At the r²SCAN level, trigonal SrScNi₂Ga₂ in P3̄m1, #164 (using the SrScPt₂Ga₂ cell parameters) (remark: doubtful: a control may not isolate what it is meant to, or may not be quite as described) shows a B0 of 52 GPa.
At the MACE-MPA-0 (machine-learned potential) level, BaNiGe2 in R-3m shows a B0 of 62 GPa.
At the PET-MAD-S 1.6 (machine-learned potential) level, orthorhombic ordered Ba₀.₅Ca₀.₅Mg₂Bi₂ in Cmme, #67 shows a B0 of 36 GPa.
At the GGA-PBEsol level, orthorhombic Pt₄NiAl₂Ru₃ in Amm2, #38 shows a B0 of 257 GPa.
According to GGA-PBEsol, monoclinic TlAuCdS₂ in P2/c, #13 has a B0 of 29 GPa.
According to vdW-DF2, rhombohedral SnSe₂ in R3̄m, #166 has a B0 of 23 GPa.
According to PET-OMat-S+D3(BJ) (machine-learned potential), cubic KCaHgSb in P4̄3m, #215 (using the KBaHgSb cell parameters) has a B0 of 13 GPa.
According to PET-OMat-S (machine-learned potential), SrMgZnSi2 in P42/mmc has a B0 of 52 GPa.
At the MACE-MPA-0 (machine-learned potential) level, rhombohedral Ga₂Al₂B₃N₇ in R3m, #160 shows a B0 of 237 GPa.
At the PET-OMat-S (machine-learned potential) level, tetragonal VCo₃ in I4/mmm, #139 shows a B0 of 198 GPa.
According to GGA-PBEsol, ZnPtF6 in R-3 has a B0 of 37 GPa.
According to PET-OMAD-S (machine-learned potential), tetragonal ordered PtIn₀.₂Al₀.₈ in P4/mmm, #123 (remark: doubtful: the cell is unstable against strain in DFT) has a B0 of 162 GPa.